DFT results

compound	space group	system	theory	result
Hf3 In1	#223	under 6 GPa	r²SCAN	density of states within about 0.2 eV of the Fermi level 0.769 states/eV per atom
Ge1 V5	#65	-	PET-OMat-S (machine-learned potential)	volume 13.5 Å³ per atom
Ba2 O3 Zn1	#62	-	rigid-ion Morse (force field)	shear modulus (Hill average) 35.92 GPa; Young's modulus (Hill average) 91.68 GPa; Poisson's ratio (Hill average) 0.276; longitudinal speed of sound in a polycrystal 4.289 km/s; transverse speed of sound in a polycrystal 2.386 km/s; elastic Debye temperature 307.5 K
Ca1 Cu2 Zn3	#191	-	PET-OMAD-S (machine-learned potential)	lowest optical phonon at the zone centre (negative if imaginary) 96.58 cm⁻¹